dissociation of adsorbed BH2OC(CF3)(CHC(CF3)(O)) into adsorbed BHOC(CF3)(CHC(CF3)(O)) and an adsorbed H atom on the (111) surface of Ir by r²SCAN+rVV10//rev-vdW-DF2 (remark: not checked against measurements; a bond is so stretched that an adsorbate may be little more than its pieces) => reaction energy E_rxn, non-interacting separate adsorbates -0.45 eV
Ga2O3 in the amorphous phase, H atom (neighbours Ga at 1.64 Å (which has 4 O), Ga at 1.79 Å (4 O); nearest O at 2.51 and 2.60 Å) at an O vacancy holding two H (charge +2; as one H on metal and a hydroxyl; the missing O was bonded to 3 Ga; nearest metals Ga at 1.8 Å, Ga at 1.8 Å, Ga at 2.6 Å, Ga at 3.1 Å and Ga at 3.5 Å) by LAK on r²SCAN geometries (remark: such values missed their lab check, which had only other elements; a learned potential made the glass) => ²H C_Q 0.089 MHz, quadrupolar asymmetry 0.17
elementary step Si2Cl6* → SiCl2SiCl3* + Cl* on the Si-terminated (011) surface of IrSi (axes b < a < c) by r²SCAN+rVV10//rev-vdW-DF2 (remark: the same calculation in rev-vdW-DF2 missed its lab check) => barrier height from the adsorbed reactant to the transition state 0.74 eV, ETS relative to the gas-phase reactant 0.08 eV
alpha-quartz SiO2, F_O-Zr_Si complex, charge -1, atom: Zr with 3 O at 1.96 to 2.01 Å and 1 F at 1.99 Å, part of the defect by DFT (r2SCAN) => ground-state Bader charge of Zr 2.51 e
BPSG with an atomic ratio B:P:Si = 3:2:14 (modeled as Si28B6P4O75), reaction P-O + H2O → P-OH + H-O of one molecule with one P-O bond, at one 1.58 Å bond picked for a low product, with the attacked P bonded to 4 O, and the leaving O to 1 P and 1 Si at an angle of 122° to the bond, in the product by r²SCAN+rVV10 (remark: the glass is a bond-switching model; other bonds change too) => net atomic charge on the attacked P (Bader) 3.81 e, Bader charge of the leaving oxygen -1.42 e, AIM charge on the oxygen atom from the reactant molecule -1.43 e, net atomic charge of the transferred H from Bader analysis 0.64 e
a-InGaZnO (In:Ga:Zn = 2:1:2), O atom (bonded to 3 In and 1 Ga; 2.99 Å from the defect) at an O vacancy holding one H (charge -1; as H on metal; the missing O was bonded to 1 In, 1 Ga and 1 Zn; nearest metals Ga at 1.9 Å, Zn at 1.9 Å, In at 2.2 Å, In at 3.5 Å and Ga at 3.5 Å) by HSE06 on r²SCAN geometries (remark: such values missed their lab check; a learned potential made the glass; it may ionize in a larger cell; metals trap two of the electrons, and in HSE06 such forms are almost never as stable as charge +1) => ¹⁷O quadrupole coupling C_Q (eQV_zz/h) 3.14 MHz
Lu3Ru [Pnma], r2SCAN structure, axes c < a < b by LAK => specific Sharvin conductance, (001) plane 0.176 ×10¹⁵ S/m², specific Sharvin conductance, (100) plane 0.159 ×10¹⁵ S/m², specific Sharvin conductance, (010) plane 0.245 ×10¹⁵ S/m², specific Sharvin conductance, (110) plane 0.193 ×10¹⁵ S/m², specific Sharvin conductance, (101) plane 0.172 ×10¹⁵ S/m², specific Sharvin conductance, (011) plane 0.194 ×10¹⁵ S/m²
H2 adsorbed on hydroxylated monoclinic HfO2(-111), with 2.3 terminal OH, 2.3 bridging OH and 2.3 H2O per nm², coverage 0.76 per nm², intact by rev-vdW-DF2//r²SCAN+rVV10 (remark: not checked against measurements) => E_slab+ads − E_slab − E_ads,free -0.10 eV
conversion of the ring species cyclo[C(CCH3)CHCH(O)CHCH]* to cyclo[C(CCH2)CHCH(O)CHCH]* with release of H* onto Ru(10-11) by harmonic transition-state theory on optB88-vdW//rev-vdW-DF2 (remark: the same calculation in rev-vdW-DF2 missed its lab check on barriers) => log10 of the rate constant of the forward reaction in s⁻¹ at 200 °C 9.1, log10 of the rate constant of the forward reaction in s⁻¹ at 300 °C 9.7, log10 of the rate constant of the forward reaction in s⁻¹ at 400 °C 10.1, common logarithm of the rate constant of the back reaction in s⁻¹ per site, at 300 °C and unit coverages 7.1
low-density a-InGaZnO4 model with ρ = 4.75 g·cm⁻³, In atom (bonded to 5 O at 2.08 to 2.23 Å), defect-free, quenched sample 5 by LAK on r²SCAN geometries (remark: such values missed their lab check, which had only other elements; a learned potential made the glass) => ¹¹⁵In C_Q 323 MHz
4H-SiC [P63mc], P on C's site next to a vacancy of Si, on the hexagonal site of Si and the quasi-cubic site of C, net spin 0 μB at charge -1 and 1 μB at charge -2, in a metastable form at charge -2 by DFT (r2SCAN) (remark: the same atoms are lower as another defect; such values missed their lab check) => emission FWHM at 0 K for hole capture in charge state -2 0.33 eV
Ag at the Cu Σ11 (332) symmetric tilt GB with [1-10] tilt axis (fcc), substituting for Cu 1.4 Å from the boundary plane, one solute atom per 1.20 nm² by DFT (r2SCAN) (remark: this method missed its lab check) => segregation energy from substitutional solution in bulk copper (negative when the solute is bound) -0.07 eV
gaseous CF2ClI, name: chlorodifluoroiodomethane by CCSD(T)//ωB97X-D3(BJ) => IP_vert 10.24 eV, adiabatic ionization energy 10.10 eV
gas-phase reaction SiH2(NEt2)2 + HF → SiHF(NEt2)2 + H2 by PBE0-D3(BJ) => modulus of the imaginary harmonic frequency of the transition structure 821 1/cm, dTS(F-H), breaking bond 1.114 Å, dTS(Si-H), breaking bond 1.687 Å, length of the incipient H-H bond at the saddle point 1.048 Å, transition-state Si-F bond length (bond being formed) 2.020 Å
C2H5 on the (110) surface of tungsten by r²SCAN+rVV10//rev-vdW-DF2 (remark: the same calculation in rev-vdW-DF2 missed its lab check) => reaction energy of formation from gaseous CH4 and gaseous H2 0.28 eV
tricarbonyl(2,3-dimethylbutadiene)ruthenium adsorbed on bare α-MoO3(010), coverage 0.77 per nm², intact by r²SCAN+rVV10 (remark: the gap nearly closes, so it's sensitive to the cell and method) => Q_Bader(adsorbate), net 0.17 e, change in vacuum level on adsorption -0.70 eV
ethylenediamine-assisted hydrolysis of the Si–N bond in the silicon nitride cluster model Si(NHSiH3)2F-NHSiH3 in aqueous solution, 3 further explicit waters, etchant at 1 mol/L, an alternative to the lowest path found, associative path by ωB97M-V/SMD//B3LYP-D4 (remark: this method missed its lab check; ωB97M-V's Si-N barriers are far below those from measured etch rates) => Gibbs energy of activation at 25 °C taken as the largest increase from the reactants or any preceding minimum 43.2 kJ mol⁻¹
polar orthorhombic (Pca21) ZrO2 with N on 1.56% of the anion sites and F on 1.56% of the anion sites, stress-free, Zr32O62NF cell, single domain, axis 1 the long one and 3 along the polarization as counted from fluorite by hybrid DFT (HSE06) (remark: not checked against measurements) => C44 88 GPa, C55 82 GPa, C66 120 GPa
Mo2N [I41/amd], r2SCAN structure by PBEsol + Boltzmann transport with a constant mean free path (remark: the same calculation in r2SCAN missed its lab check; the lattice has imaginary phonons at 295 K in one or more functionals) => single-band carrier concentration at 295 K from the absolute value of the mean RH 3.86 ×10²² cm⁻³, Hall mobility μH at 295 K per nanometer of mean free path 2.02 cm2/V·s
gaseous Mo(C2H4)(CO)4, name: tetracarbonyl(ethylene)molybdenum by ωB97X-D3(BJ) => shortest center-to-ligand Mo-C distance 1.926 Å, longest center-to-ligand Mo–C distance 2.332 Å, narrowest C–Mo–C angle 85 deg, maximum C-Mo-C angle 169 deg, smallest C-Mo-C2H4 angle 95 degrees, largest C-Mo-C2H4 angle 166 degrees
AlCl3 on clean monoclinic WO3(001), coverage 0.92 per nm², intact by rev-vdW-DF2//r²SCAN+rVV10 (remark: not checked against measurements) => adsorption energy relative to ½ Al2Cl6 -1.13 eV
hydrogenated a-SiCN containing 39 atom % H (Si36N22C28H54 supercell), reaction Si-C + HF → Si-F + H-C of one molecule with one Si-C bond, mean over 3 typical bonds by rev-vdW-DF2 on r²SCAN+rVV10 geometries (remark: the same calculation in r2SCAN+rVV10 missed its lab check on reaction energies; the glass is a bond-switching model) => energy change on reaction, starting from the free gas and the gas-free glass (negative when favoured) -0.16 eV
fluorosilicate glass (SiOF) with 7% F (modelled as Si36F8O68), one N2 molecule, at one cell's bottleneck, in a ring of 7 Si and 7 O atoms, centred 2.2 Å from the nearest atom of the undisturbed glass, closest contact N to O 2.55 Å by r²SCAN+rVV10 (remark: not checked against measurements; the glass is a bond-switching model) => ETS − E_gas for permeation (TS: highest point of the easiest path through the glass, gas: free-gas reference state) 0.66 eV, energy barrier for diffusion along the easiest path through the glass (highest point minus lowest-energy site) 0.97 eV, zero-point vibrational energy correction to the permeation barrier height 0.05 eV
a-InGaZnO (In:Ga:Zn = 1:1:4), Zn atom (neighbours O at 1.92, 1.96, 1.97 and 2.08 Å; nearest metal In at 2.89 Å; 2.33 Å from the defect) at interstitial H (charge +1; as a hydroxyl; nearest metals Zn at 2.3 Å, Zn at 2.4 Å, Zn at 2.5 Å, Zn at 2.6 Å and In at 2.7 Å) by HSE06 ΔSCF on r²SCAN geometries (remark: not checked against measurements; a learned potential made the glass; without the cell's charged background, about 0.2 eV higher per unit of positive charge) => Zn 2p binding energy relative to the average for zinc in the defect-free film 0.16 eV
Σ19 (32-50) twin boundary in WC-type TaN by DFT (r2SCAN) (remark: not checked against measurements; a lower structure may exist) => work of separation 4.32 J/m^2
face-centered cubic Rh, Ru_Rh-V_Rh complex, in the lowest form on its migration path by DFT (PBEsol) (remark: a rival form or path lies close; this method missed its lab check) => principal value of the isotropic elastic dipole tensor, P (positive = expansive) -9.2 eV
ZrBr4(s), molecular crystal, space group Pa-3, 8 formula units per primitive cell, hypothetical packing copied from the Ti analogue by rev-vdW-DF2 (remark: this method missed its lab check on differences between like compounds; melting and decomposition are ignored; may be wrong, to judge by measurements; the real compound may be bridged, and far less volatile; this functional's sublimation energies depend on the pseudopotentials) => vapour pressure at -50 °C expressed as log₁₀(p/Pa) -0.2, vapour pressure at 0 °C expressed as log₁₀(p/Pa) 2.3, vapour pressure at 25 °C expressed as log₁₀(p/Pa) 3.2, vapour pressure at 50 °C expressed as log₁₀(p/Pa) 4.0, temperature for a sublimation pressure of 1 Torr 269 K
CH2CC on Ru/Si-terminated RuSi(110) (CsCl prototype) by rev-vdW-DF2 => adsorbate net charge from Bader charge analysis -1.10 e, ΔΦ (after minus before adsorption) at one adsorbate per 0.97 nm² -0.17 eV, top harmonic vibrational frequency of the adsorbed species 3130 1/cm
BiI3(s), layered structure, space group R-3, 2 formula units per primitive cell by r²SCAN+rVV10//rev-vdW-DF2 (remark: the same calculation in rev-vdW-DF2 missed its lab check on differences between like compounds; melting and decomposition are ignored) => vapour pressure at 25 °C expressed as log₁₀(p/Pa) -10.5, vapour pressure at 300 °C expressed as log₁₀(p/Pa) 1.6, vapour pressure at 350 °C expressed as log₁₀(p/Pa) 2.6, vapour pressure at 400 °C expressed as log₁₀(p/Pa) 3.4, temperature for a sublimation pressure of 1 Torr 600 K
single cobalt adatom on Ta(110) whose surface layer is a quarter Sn by r²SCAN+rVV10 (remark: not checked against measurements; functionals disagree on its spin; the added element's arrangement is assumed) => adatom migration barrier for hopping in the most favorable direction 0.972 eV, exchange-mechanism migration barrier of the adatom at the surface 0.774 eV
ordered Hf0.5Zr0.5O2 [Pc, no. 7], V_Hf, polar orthorhombic phase, Hf and Zr in alternate (001) planes, charge -3, spin 1/2, about C1 symmetry, nucleus: Hf with 7 O at 2.02 to 2.24 Å, 2.11 Å from the atom with the most spin by hybrid DFT (HSE06) (remark: this charge is never the stable one; the isotropic part lacks core polarization) => ¹⁷⁷Hf isotropic hyperfine parameter a_iso -21.1 MHz, axial part (A∥ − A_iso)/2 of the ¹⁷⁷Hf hyperfine tensor 1.02 MHz
amorphous In-Zn oxide (In:Zn = 5:1), O atom (bonded to 3 In and 1 Zn; 3.82 Å from the defect) at interstitial H (charge -1; as a hydroxyl; nearest metals Zn at 2.1 Å, In at 2.5 Å, In at 2.5 Å, In at 2.6 Å and In at 3.2 Å) by HSE06 on r²SCAN geometries (remark: such values missed their lab check; a learned potential made the glass; it may ionize in a larger cell; metals trap two of the electrons, and in HSE06 such forms are almost never as stable as charge +1) => ¹⁷O quadrupole coupling C_Q (eQV_zz/h) 3.80 MHz